Compound, Symmetry, Case, Method, Ionisation energy [eV]
hexagonal NaGeN, #186, "(11-20) surface plane, slab thickness = 6.2 Å", DFT (PBE), 3.23